First-principles data

TlTeI<sub>3</sub> (space group No. 1) was studied in strained cells' stresses (r²SCAN+rVV10), where its longitudinal modulus, as AMSET was given it equals 20 GPa.